Simulation summary

RPBE on rescaled PBEsol geometries run on Co (#225), adsorbed F* on the (111) facet, unreconstructed (332) vicinal face with 11.3 Å terraces, close-packed B ledges (triangular microfacets) decorated with one fluorine atom per 7.3 Å, each attached to 2 Co of the ledge's top edge finished: magnetic moment of F = 0.1 μB